First-principles data

- solid PdCl2 in Pnnm, etch reaction PdCl2(s) + 2 HBr(g) → PdBr2(g) + 2 HCl(g): HSE06-D3(BJ)//r2SCAN+rVV10 (remark: only r2SCAN+rVV10 has a lab check's verdict; another spin state is close in energy) overall reaction energy, normalized per atom removed 2.49 eV
- second transition state in the aqueous cleavage of the Si-O bond of Si(OH)3-OC2H5 (a cluster model of deposited SiO2) by HF with H3O⁺, 3 further explicit waters, etchant at 1 mol/L, its parts already together, associative path; at this point: Si-O breaks: ωB97M-V/SMD//B3LYP-D4 Si-O Wiberg bond order (bond to the leaving group) 0.10, intrinsic atomic orbital (IAO) charge on the Si center 2.00 e, leaving-oxygen IAO charge -0.61 e